amorphous InGaZnO4 of low density (4.75 g/cm³), O atom (bonded to 3 In and 1 Zn; 3.13 Å from the defect) at an O vacancy (charge +2; the missing O was bonded to 2 In and 2 Zn; nearest metals Zn at 1.9 Å, Zn at 2.3 Å, In at 2.3 Å, In at 3.0 Å and Zn at 3.3 Å); HSE06 on r2SCAN geometries (remark: such values missed their lab check; a learned potential made the glass; the structure isn't a minimum in HSE06; includes a lasting rearrangement of the glass); quadrupole coupling C_Q of ¹⁷O -3.71 MHz
amorphous In-Ga-Zn oxide (In:Ga:Zn = 2:3:1), O atom (bonded to 2 Ga and 1 Zn; 3.43 Å from the defect) at interstitial H (charge -1; as H on metal; nearest metals Ga at 1.5 Å, Ga at 1.9 Å, Ga at 3.1 Å, Ga at 3.6 Å and In at 3.8 Å); DFT-r2SCAN (remark: such values missed their lab check; a learned potential made the glass; usually not the lowest form at this charge; includes a lasting rearrangement of the glass); quadrupole coupling C_Q of ¹⁷O 5.05 MHz; field-gradient asymmetry η 0.77